{"compound": "zinc-blende GaAs", "space_group": "F-43m", "system": "As on Ga's site next to Sn on Ga's site, charge +1, atom: As with 3 As at 2.46 Å and 3 Ga at 3.09 Å, part of the defect", "method": "HSE06 ΔSCF on r²SCAN geometries", "remark": "such values missed their lab check; one k-point can split like atoms by about 0.3 eV", "E_B(As 3d) − E_B(As 3d, perfect crystal) [eV]": 1.12}